monoclinic HSbS2 [C2/m, No. 12] was studied in SCAN (remark: doubtful), where its direction-averaged hole mass mh (harmonic mean) equals 0.758 m0.

Within DFT (PBEsol), tetragonal sodium hexafluorotantalate [P4_2/mcm, No. 132] (shear strain of +2.25% between the [001] and [110] directions) is found to have a direction-averaged hole mass mh (harmonic mean) of 4.848 m0, an E_strained − E_unstrained of -0.022 meV per atom and a τ of -0.008 GPa.